DFT results

Task: estimate the r2SCAN result for the 197Au Mössbauer spectrum of ZrAuB (space group Cmcm).
Answer: Au quadrupole splitting -0.97 mm/s, gold electric field gradient (Vzz) -9.00 ×10²¹ V/m² and electric field gradient asymmetry η at the gold nucleus 0.29

Task: estimate the r2SCAN result for the 193Ir Mössbauer spectrum of Sr3IrZn3 (space group C2/m).
Answer: Ir quadrupole splitting -1.39 mm/s, iridium electric field gradient (Vzz) -8.65 ×10²¹ V/m² and electric field gradient asymmetry η at the iridium nucleus 0.53

Q: What does r²SCAN+rVV10 give for the 197Au Mössbauer spectrum of Ba6Pt2Au (space group P-31m)?
A: The Au quadrupole splitting is -0.15 mm/s, the gold electric field gradient (Vzz) is -1.44 ×10²¹ V/m² and the electric field gradient asymmetry η at the gold nucleus is 0.00.

Task: estimate the r²SCAN+rVV10 result for 197Au Mössbauer spectroscopy of KAuTe3 (space group C2/c).
Answer: Au quadrupole splitting -4.62 mm/s, gold electric field gradient (Vzz) -43.5 ×10²¹ V/m² and electric field gradient asymmetry η at the gold nucleus 0.04

Task: estimate the r2SCAN result for 197Au Mössbauer spectroscopy of LaAuZn4 (space group Cmcm).
Answer: Au quadrupole splitting 1.01 mm/s, gold electric field gradient (Vzz) 8.94 ×10²¹ V/m² and electric field gradient asymmetry η at the gold nucleus 0.63

Q: What does r²SCAN+rVV10 give for 197Au Mössbauer spectroscopy of CsRbAuBr (space group R3m)?
A: The Au quadrupole splitting is 0.06 mm/s, the gold electric field gradient (Vzz) is 0.52 ×10²¹ V/m² and the electric field gradient asymmetry η at the gold nucleus is 0.00.

Q: What does r2SCAN give for 193Ir Mössbauer spectroscopy of TiCoIrIn (space group F-43m)?
A: The Ir quadrupole splitting is -0.12 mm/s, the iridium electric field gradient (Vzz) is -0.77 ×10²¹ V/m² and the electric field gradient asymmetry η at the iridium nucleus is 0.00.

Task: estimate the r2SCAN result for 197Au Mössbauer spectroscopy of Cs2NaAu2 (space group C2/c).
Answer: Au quadrupole splitting -1.88 mm/s, gold electric field gradient (Vzz) -16.1 ×10²¹ V/m² and electric field gradient asymmetry η at the gold nucleus 0.79

Task: estimate the r2SCAN result for 193Ir Mössbauer spectroscopy of IrPd4Al5 (space group P4/mmm).
Answer: Ir quadrupole splitting 0.06 mm/s

Task: estimate the r2SCAN result for 197Au Mössbauer spectroscopy of Sc3Mg3Pd2Au (space group P-62m).
Answer: Au quadrupole splitting 1.13 mm/s, gold electric field gradient (Vzz) 10.7 ×10²¹ V/m² and electric field gradient asymmetry η at the gold nucleus 0.00

Q: What does r²SCAN+rVV10 give for 197Au Mössbauer spectroscopy of Cs3RbAu2Sb2 (space group Pm)?
A: The Au quadrupole splitting is -5.48 mm/s, the gold electric field gradient (Vzz) is -51.5 ×10²¹ V/m² and the electric field gradient asymmetry η at the gold nucleus is 0.15.

Q: What does r2SCAN give for 193Ir Mössbauer spectroscopy of Hf2IrAu3 (space group P4mm)?
A: The Ir quadrupole splitting is -3.83 mm/s, the iridium electric field gradient (Vzz) is -24.9 ×10²¹ V/m² and the electric field gradient asymmetry η at the iridium nucleus is 0.00.

Task: estimate the r2SCAN result for 197Au Mössbauer spectroscopy of CaAgAuZn2 (space group Imm2).
Answer: Au quadrupole splitting -2.14 mm/s, gold electric field gradient (Vzz) -20.1 ×10²¹ V/m² and electric field gradient asymmetry η at the gold nucleus 0.15

Task: estimate the r2SCAN result for 193Ir Mössbauer spectroscopy of TiNb2Ir (space group P42/mmc).
Answer: Ir quadrupole splitting -1.05 mm/s, iridium electric field gradient (Vzz) -6.68 ×10²¹ V/m² and electric field gradient asymmetry η at the iridium nucleus 0.39

Task: estimate the r2SCAN result for the 197Au Mössbauer spectrum of CaAu2Ga6 (space group P4/mmm).
Answer: Au quadrupole splitting -2.56 mm/s, gold electric field gradient (Vzz) -24.1 ×10²¹ V/m² and electric field gradient asymmetry η at the gold nucleus 0.00

Task: estimate the r2SCAN result for the 197Au Mössbauer spectrum of Fr3AuSn4 (space group Pmmn).
Answer: Au quadrupole splitting -4.33 mm/s, gold electric field gradient (Vzz) -40.8 ×10²¹ V/m² and electric field gradient asymmetry η at the gold nucleus 0.10

Task: estimate the r2SCAN result for 197Au Mössbauer spectroscopy of Ag3Au2Zn9 (space group C2/m).
Answer: Au quadrupole splitting 1.52 mm/s, gold electric field gradient (Vzz) 14.3 ×10²¹ V/m² and electric field gradient asymmetry η at the gold nucleus 0.04

Task: estimate the r2SCAN result for the 193Ir Mössbauer spectrum of ScIrPtZn (space group Pmmm).
Answer: Ir quadrupole splitting 3.10 mm/s, iridium electric field gradient (Vzz) 18.6 ×10²¹ V/m² and electric field gradient asymmetry η at the iridium nucleus 0.71

Task: estimate the r2SCAN result for 193Ir Mössbauer spectroscopy of AuIrSe2 (space group R-3m).
Answer: Ir quadrupole splitting 2.16 mm/s, iridium electric field gradient (Vzz) 14.0 ×10²¹ V/m² and electric field gradient asymmetry η at the iridium nucleus 0.00

Task: estimate the r2SCAN result for 197Au Mössbauer spectroscopy of La6AuGa (space group I4/mmm).
Answer: Au quadrupole splitting -0.65 mm/s, gold electric field gradient (Vzz) -6.09 ×10²¹ V/m² and electric field gradient asymmetry η at the gold nucleus 0.00

Task: estimate the r²SCAN+rVV10 result for 197Au Mössbauer spectroscopy of Cs8Au3Cl4F (space group R-3m).
Answer: Au quadrupole splitting -0.19 mm/s, gold electric field gradient (Vzz) -1.69 ×10²¹ V/m² and electric field gradient asymmetry η at the gold nucleus 0.68

Q: What does r2SCAN give for the 193Ir Mössbauer spectrum of Co4RhIr (space group Immm)?
A: The Ir quadrupole splitting is -0.65 mm/s, the iridium electric field gradient (Vzz) is -4.21 ×10²¹ V/m² and the electric field gradient asymmetry η at the iridium nucleus is 0.09.

Q: What does r²SCAN+rVV10 give for 193Ir Mössbauer spectroscopy of La4IrAsS2 (space group P2/m)?
A: The Ir quadrupole splitting is 5.15 mm/s, the iridium electric field gradient (Vzz) is 33.1 ×10²¹ V/m² and the electric field gradient asymmetry η at the iridium nucleus is 0.24.

Task: estimate the r2SCAN result for 193Ir Mössbauer spectroscopy of Mg6IrGa2 (space group P-62m).
Answer: Ir quadrupole splitting -0.23 mm/s, iridium electric field gradient (Vzz) -1.48 ×10²¹ V/m² and electric field gradient asymmetry η at the iridium nucleus 0.00